DFT results

CoSi(100) slab with one As atom substituted at the Co site 0.9 Å below its Co/Si-terminated surface, optimized geometry has As off its nominal site / rev-vdW-DF2 (remark: this method missed its lab check on pure metals; the clean slab may be magnetic) / substitution energy (As taken from gaseous AsH3 minus 3/2 H2, Co returned to ferromagnetic solid Co): -0.48 eV
SiCl2(ads) → SiCl(ads) + Cl(ads) on Si-terminated TaSi2(10-12) / harmonic transition-state theory on rev-vdW-DF2 (remark: this method missed its lab check on barriers; the saddle is mainly another motion than the bond's breaking) / log10 of the forward rate constant in s⁻¹ (200 °C): 8.9 / log10 of the forward rate constant in s⁻¹ (300 °C): 9.5 / log10 of the forward rate constant in s⁻¹ (400 °C): 9.9 / log10 of the backward rate constant in s⁻¹ (300 °C, per site at unit coverages): 3.6 / log10 of the reaction probability per collision from the gas (300 °C): 0.0